Calculated properties

Crystal, Space group, Functional, Remark, Bulk/shear modulus ratio, Longitudinal speed of sound [km/s], Transverse elastic wave velocity v_t [km/s], v_m [km/s], T_Debye [K], "κ_L,min [W/m·K]"
TiFeB3, Cmcm, DFT (r2SCAN), "metallic, and in good metals electrons carry most of the heat", 1.08, 9.93, 6.39, 7.02, 1029, 3.1
K3P11, Pbcn, r²SCAN+rVV10, -, 2.79, 3.38, 1.67, 1.87, 187, 0.42
AgAuIn2O4, P-6m2, DFT (r2SCAN), -, 4.00, 4.59, 1.99, 2.25, 273, 0.79
La3YGe2C, Immm, DFT (r2SCAN), "metallic, and in good metals electrons carry most of the heat", 1.65, 4.51, 2.61, 2.90, 286, 0.59
Sc3PdPt2Ga3, P-62m, DFT (r2SCAN), "metallic, and in good metals electrons carry most of the heat", 2.77, 4.60, 2.27, 2.55, 294, 0.76
HfCuZnSn, Pmmm, DFT (r2SCAN), "metallic, and in good metals electrons carry most of the heat", 1.82, 4.45, 2.51, 2.79, 322, 0.79
MgRh2Bi4, R-3m, r²SCAN+rVV10, "metallic, and in good metals electrons carry most of the heat", 3.47, 3.25, 1.48, 1.67, 172, 0.42
MnSb3, Im-3, r²SCAN+rVV10, "metallic, and in good metals electrons carry most of the heat", 1.37, 3.58, 2.18, 2.41, 238, 0.49
BaSrSnO4, Cmcm, DFT (r2SCAN), -, 1.93, 5.67, 3.14, 3.50, 416, 1.1
Hf5FeRh4, P4/mmm, DFT (r2SCAN), "metallic, and in good metals electrons carry most of the heat", 3.80, 4.23, 1.87, 2.11, 244, 0.67
Sc6NiSe2, P-62m, DFT (r2SCAN), "metallic, and in good metals electrons carry most of the heat", 1.94, 5.47, 3.02, 3.37, 372, 0.88
Ca2CuAg, Amm2, DFT (r2SCAN), "metallic, and in good metals electrons carry most of the heat", 2.20, 3.91, 2.08, 2.33, 236, 0.52
Pd5InBi2, I4/mmm, DFT (r2SCAN), "metallic, and in good metals electrons carry most of the heat", 5.85, 3.28, 1.22, 1.39, 156, 0.45
Sr3Ga2As4, C2/c, r²SCAN+rVV10, -, 1.71, 4.27, 2.45, 2.72, 271, 0.57
Ni12ZnB5, Immm, DFT (r2SCAN), "metallic, and in good metals electrons carry most of the heat", 2.29, 6.69, 3.51, 3.93, 560, 1.7
Li4ZrF8, Pnma, DFT (r2SCAN), -, 1.70, 5.91, 3.39, 3.76, 523, 1.5